Calculated properties

- L12 Pt<sub>3</sub>Mn, substitutional magnesium on the platinum site, 1 in 24: PBEsol energy of substitution -0.82 eV